Computed values

Calculations on ordered Ta₀.₅Nb₀.₅Mo (Fm3̄m) with r2SCAN yield a rigidity modulus of 78.7 GPa, a modulus of elasticity in tension of 212 GPa, a Poisson's ratio ν of 0.35, a volumetric mass density of 11.6 g/cc, a bulk modulus of elasticity of 235 GPa and a universal anisotropy index A^U of 0.67.
With r2SCAN, we obtain for HLa₂NTe (I4̄m2) a rigidity modulus of 34.7 GPa, a modulus of elasticity in tension of 88.8 GPa, a Poisson's ratio ν of 0.28, a volumetric mass density of 6.34 g/cc, a bulk modulus of elasticity of 66.1 GPa and a universal anisotropy index A^U of 0.42.
With r2SCAN, we obtain for ordered Hf₁.₅Ti₀.₅Rh (P4mm) a rigidity modulus of 65.2 GPa, a modulus of elasticity in tension of 172 GPa, a Poisson's ratio ν of 0.32, a volumetric mass density of 12.3 g/cc, a bulk modulus of elasticity of 159 GPa and a universal anisotropy index A^U of 0.25.
With r2SCAN, we obtain for AgGaSSe (Cc) a rigidity modulus of 18.6 GPa, a modulus of elasticity in tension of 50.7 GPa, a Poisson's ratio ν of 0.36, a volumetric mass density of 5.19 g/cc, a bulk modulus of elasticity of 60.3 GPa and a universal anisotropy index A^U of 0.79.
Calculations on Zn2(SeO3)F2 (Pnma) with r2SCAN yield a rigidity modulus of 40.5 GPa, a modulus of elasticity in tension of 104 GPa, a Poisson's ratio ν of 0.29, a volumetric mass density of 5.11 g/cc, a bulk modulus of elasticity of 80.3 GPa and a universal anisotropy index A^U of 0.18.
With r2SCAN+rVV10, we obtain for Sr2InBi4 (I4/mmm) a rigidity modulus of 20.8 GPa, a modulus of elasticity in tension of 53.4 GPa, a Poisson's ratio ν of 0.28, a volumetric mass density of 7.88 g/cc, a bulk modulus of elasticity of 40.5 GPa and a universal anisotropy index A^U of 0.47.
Calculations on BaYb2O4 (Pnma) with r2SCAN yield a rigidity modulus of 66.4 GPa, a modulus of elasticity in tension of 170 GPa, a Poisson's ratio ν of 0.28, a volumetric mass density of 8.67 g/cc, a bulk modulus of elasticity of 129 GPa and a universal anisotropy index A^U of 0.14.
With r2SCAN, we obtain for CoFeN₂ (R3m) a rigidity modulus of 49.8 GPa, a modulus of elasticity in tension of 133 GPa, a Poisson's ratio ν of 0.34, a volumetric mass density of 5.79 g/cc, a bulk modulus of elasticity of 135 GPa and a universal anisotropy index A^U of 0.91.